{"compound": "HCOOH on Ru(0001) with 1.9 preadsorbed MeCp ligands per nm²", "system": "cell cross-section 1.59 nm^2", "method": "r²SCAN+rVV10//rev-vdW-DF2", "remark": "the same calculation in rev-vdW-DF2 missed its lab check on clean surfaces; the clean surface's cell may differ in width", "ΔE_ads relative to the clean surface (positive = weaker adsorption) [eV]": 0.04}
{"compound": "Pt(CH3)2(CO)2 adsorbed on Si-terminated PtSi(011) (axes b < a < c) precovered with 3.8 N(CH3)2 per nm²", "system": "cell cross-section 1.58 nm^2", "method": "optB88-vdW//rev-vdW-DF2", "remark": "the same calculation in rev-vdW-DF2 missed its lab check on clean surfaces; it may split as it lands", "ΔE_ads relative to the clean surface (positive = weaker adsorption) [eV]": 0.56}
{"compound": "HCOOH adsorbed on Mo(321) precovered with 1.2 C6H6 per nm²", "system": "1.67 nm² cell", "method": "optB88-vdW//rev-vdW-DF2", "remark": "the same calculation in rev-vdW-DF2 missed its lab check on clean surfaces; the clean surface's cell may differ in width", "ΔE_ads relative to the clean surface (positive = weaker adsorption) [eV]": -0.07}
{"compound": "RhCl(CO)2 adsorbed on O-precovered Rh(211) with 7.5 O atoms per nm²", "system": "cell cross-section 1.07 nm^2", "method": "r²SCAN+rVV10//rev-vdW-DF2", "remark": "the same calculation in rev-vdW-DF2 missed its lab check on clean surfaces; the layer rearranges into a higher form than its reference, and a lower one may exist; an adsorbed state may be short-lived; it may split as it lands; the slab's lower magnetic state isn't used", "ΔE_ads relative to the clean surface (positive = weaker adsorption) [eV]": 1.63}
{"compound": "CH2CH2OH on Ir(111) with 1.9 preadsorbed MeCp ligands per nm²", "system": "cell cross-section 1.61 nm^2", "method": "optB88-vdW//rev-vdW-DF2", "remark": "the same calculation in rev-vdW-DF2 missed its lab check on clean surfaces; the clean surface's cell may differ in width", "ΔE_ads relative to the clean surface (positive = weaker adsorption) [eV]": 0.15}
{"compound": "SiH3SiH2SiH2 adsorbed on Ni/Si-terminated NiSi(111) precovered with 1.9 acac per nm²", "system": "1.54 nm² cell, acac: acetylacetonate", "method": "rev-vdW-DF2", "remark": "this method missed its lab check on clean surfaces; the clean surface's cell may differ in width", "ΔE_ads relative to the clean surface (positive = weaker adsorption) [eV]": 0.13}
{"compound": "adsorbed AlCl3 on Al-terminated Al3Ta(110) carrying 15.1 pre-adsorbed F per nm²", "system": "cell cross-section 1.4 nm^2", "method": "RPBE//rev-vdW-DF2", "remark": "the same calculation in rev-vdW-DF2 missed its lab check on clean surfaces; the surface itself rearranges; the layer rearranges into a lower form than its reference; it may split as it lands; the search may have missed a lower arrangement of the layer; may include a further rebuilding of the surface; it binds differently on the clean surface", "ΔE_ads relative to the clean surface (positive = weaker adsorption) [eV]": 0.74}
{"compound": "CO-precovered (11.2 nm⁻²), Al-terminated RuAl(100) with adsorbed Al(CH3)3", "system": "cell cross-section 1.07 nm^2", "method": "RPBE//rev-vdW-DF2", "remark": "the same calculation in rev-vdW-DF2 missed its lab check on clean surfaces; it may split as it lands; it binds differently on the clean surface", "ΔE_ads relative to the clean surface (positive = weaker adsorption) [eV]": 0.68}
{"compound": "Si2Cl6 adsorbed on Co/Si-terminated CoSi(100) precovered with 1.9 (EtCp) per nm²", "system": "1.56 nm² cell", "method": "optB88-vdW//rev-vdW-DF2", "remark": "the same calculation in rev-vdW-DF2 missed its lab check on clean surfaces; an adsorbed state may be short-lived; the clean surface's cell may differ in width", "ΔE_ads relative to the clean surface (positive = weaker adsorption) [eV]": 0.10}
{"compound": "atomic H adsorbed on Si-terminated CoSi2(111) precovered with 6.1 H per nm²", "system": "1.49 nm² cell", "method": "RPBE//rev-vdW-DF2", "remark": "the same calculation in rev-vdW-DF2 missed its lab check on clean surfaces; the clean surface's cell may differ in width", "ΔE_ads relative to the clean surface (positive = weaker adsorption) [eV]": 0.10}
{"compound": "Al(dmap)(CH3)2 adsorbed on Al-terminated θ-CuAl2(001) precovered with 3.3 dmap per nm²", "system": "1.83 nm² cell, dmap: 1-dimethylamino-2-propoxide", "method": "rev-vdW-DF2", "remark": "this method missed its lab check on clean surfaces; it binds differently on the clean surface", "ΔE_ads relative to the clean surface (positive = weaker adsorption) [eV]": 1.08}
{"compound": "WOCl4 adsorbed on the H-precovered (7.2 nm⁻²), Si-terminated (112) surface of tetragonal WSi2", "system": "cell cross-section 1.24 nm^2", "method": "optB88-vdW//rev-vdW-DF2", "remark": "the same calculation in rev-vdW-DF2 missed its lab check on clean surfaces; the layer rearranges into a higher form than its reference, and a lower one may exist; an adsorbed state may be short-lived", "ΔE_ads relative to the clean surface (positive = weaker adsorption) [eV]": 0.78}